First-principles data

[r²SCAN+rVV10] α-Ga₂O₃: theoretical bandgap = 3.59 eV; vs experiment: band gap 5.1 eV (α, corundum)
[GW (G0W0@r²SCAN)] Ag₂GaBSe₄ (Pc, #7): theoretical bandgap = 2.14 eV
[hybrid DFT (HSE06)] NaSeO₂F (Cc, #9): theoretical bandgap = 4.54 eV
[optB86b-vdW] (NO₂)PF₆ (C2/m, #12): theoretical bandgap = 3.47 eV